{"formula": "freestanding (100)-oriented monoclinic Hf0.5Zr0.5O2 (P21/c) thin film with a thickness of 6 cation layers", "case": "Hf and Zr in alternate planes, with 2 HCl taken up on each face per 27 Å² cell", "xc": "HSE06 on r2SCAN+rVV10 geometries", "remark": "this method missed its lab check; sensitive to the arrangement of H; the k-mesh can miss a band edge", "ionisation energy (from the bulk band edge, mean of both faces) [eV]": 9.39}
{"formula": "zinc blende Si0.5Ge0.5", "case": "germanium monovacancy neighboring fluorine at an interstitial site, an ordered alloy, net spin 2 μB at charge -1 and 1 μB at charge -2", "xc": "HISS", "remark": "the spin is unsure; such values missed their lab check", "emission width at 0 K (hole capture at charge -2) [eV]": 0.10}
{"formula": "β-Si3N4", "case": "native silicon interstitial, net spin 1 μB at charge +1 and 0 μB at charge 0", "xc": "r2SCAN", "remark": "the spin is unsure; such barriers missed their lab check, and real ones can be far lower", "classical capture barrier from the configuration-coordinate curves (electron capture at charge +1) [eV]": 1.44, "Marcus capture barrier (electron capture at charge +1) [eV]": 0.30, "classical capture barrier from the configuration-coordinate curves (hole capture at charge 0) [eV]": 1.97, "Marcus capture barrier (hole capture at charge 0) [eV]": 1.06}
{"formula": "SiO2-covered Si(001) (model #2)", "case": "added O atom (bonded to 1 H at 0.96 Å and 1 Si at 1.65 Å with an angle of 114°; 0.3 Å into the amorphous SiO2 from the interface) at a regular Si-Si bond with added H and OH (charge 0; 0.6 Å into the Si from the interface) in a stack", "xc": "r2SCAN ΔSCF on HSE06 geometries", "remark": "atoms' shifts narrowly missed their lab check; one small model of the interface", "core-level O 1s binding-energy shift (relative to the mean line inside the amorphous SiO2 without the defect) [eV]": -0.62}